Computed values

Calculations on the reaction Si(nBu)(OH)3 → C4H11O3Si* + H* (by O-H scission; Si(nBu)(OH)3 = butyltrihydroxysilane) on W(110) (clean surface) (surface cell area 1.13 nm²) with r2SCAN+rVV10 yield a dTS(O–H) of the bond cleaved in the reaction of 1.20 Å and a lower bound on the magnitude of the imaginary vibrational frequency at the transition state of 1238 cm⁻¹.